The reaction Br* + H* → HBr(g) (recombinative desorption) at the two atoms of one dimer (Ge-Br and Ge-H) on otherwise clean Si(001)-(2×1) surface (A = 2.36 nm² per surface cell) was studied in r²SCAN+rVV10 (remark: not checked against measurements), where its reaction energy to the separated products equals 2.16 eV, its ΔE$_{rxn}$ (adsorbed products, before desorption) equals 1.73 eV and its energy cost of desorbing the gaseous product from the surface equals 0.43 eV.
The reaction Mo(CO)6 → Mo(CO)5* + CO at a full inhibitor layer of CF3COOH (bound by CF3COOH + OH* → C2O2F3* + H2O; 3.4 per nm²) on amorphous SiO$_{2}$ with 4.1×10¹⁴ OH/cm² (A = 1.45 nm² per cell) was studied in rev-vdW-DF2//r²SCAN+rVV10 (remark: not checked against measurements; one patch of a glass that a learned potential made; the slab has a lower form), where its reaction energy to the adsorbed products, relative to the separated reactants equals 1.17 eV and its ΔE, separated reactants → separated products equals 1.31 eV.